[PET-MAD-S 1.6 (machine-learned potential)] LiVOsPb (space group F-43m): c11 = 181.2 GPa, c12 = 138.2 GPa, c44 = -13.23 GPa